7 µm of 2H-GaN, doped to 1e16 cm⁻³ by DFT (PBEsol) → energy above the binaries 0.0 meV per atom
GaInSb2 at −0.8% strain by DFT (PBEsol) → energy above the binaries 15.6 meV per atom